Calculated properties

At the r2SCAN level, Ag substituting for Al at the Σ5 (310)[001] symmetric tilt grain boundary in L12 Al3Sc (one solute atom per 1.06 nm²) (remark: not checked against measurements) shows an E<sub>seg</sub>,min (from a substitutional site in bulk Al<sub>3</sub>Sc, negative if bound) of -0.55 eV. According to PBEsol, substitutional Ru (for Al) at the Al<sub>3</sub>Sc/wurtzite-AlN (111)/(000-1) coincidence interface, AlN N-terminated (one solute atom per 1.16 nm², matched at 4:13 surface cells, rotated by 13.9°, AlN strained by 3.2% and 3.2%) (remark: not checked against measurements; an idealized interface, with no sites tried inside the AlN; the solute relaxes over 1 Å off that site) has an E<sub>seg</sub>,min (from a substitutional site in bulk Al<sub>3</sub>Sc, negative if bound) of -0.61 eV. At the r2SCAN level, manganese substituted for scandium at the coincidence-site-lattice (CSL) interface of Al<sub>3</sub>Sc(111) and Ti(0001) (substituting for Sc 1.3 Å from the interface plane, one solute atom per 0.87 nm², matched at 1:4 surface cells, rotated by 0°, Ti strained by -1.6% and -1.6%) (remark: not checked against measurements; an idealized interface, with no sites tried inside the Ti) shows a ΔE<sub>seg</sub> from a substitutional site in bulk Al<sub>3</sub>Sc (negative = attractive) of -0.91 eV.